Formula & Space group & Method & Result \\
\hline
CaMg4Au5 & P4/mmm & r2SCAN meta-GGA & mean Bader charge on calcium atoms 1.38 e; mean Bader charge on magnesium atoms 1.62 e; mean Bader charge on gold atoms -1.57 e \\
intermetallic CaLa2Ga2 & No. 127 & r2SCAN meta-GGA & mean Bader charge on lanthanum atoms 1.16 e; mean Bader charge on gallium atoms -1.65 e \\